{"formula": "Zr-Ta-Fe compound ZrTa2Fe3", "sg": "#123", "case": "(110) slab, 8.6 Å thick", "xc": "PBEsol+DMFT", "maximum dynamically screened moment of a d shell in the paramagnetic state [Bohr magnetons]": 0.578, "maximum instantaneous local moment of a d shell [Bohr magnetons]": 1.879, "quasiparticle mass enhancement": 1.631}
{"formula": "PtPd", "sg": "P-6m2", "case": "(11-20) surface, 4.1 Å film", "xc": "HSE12", "remark": "doubtful", "mean density of states in a window of roughly ±0.2 eV centred on EF [states/eV per atom]": 0.853}
{"formula": "Ti2Pt2InBi", "sg": "I-42d", "case": "(110) surface, 6.6 Å film", "xc": "HSE06 hybrid DFT", "calculated VBM–CBM gap [eV]": 0.00}
{"formula": "Ca2MgSe3", "sg": "Immm", "case": "(100) surface, 8.1 Å film", "xc": "PBEsol+D3(BJ)", "ionization energy [eV]": 4.66}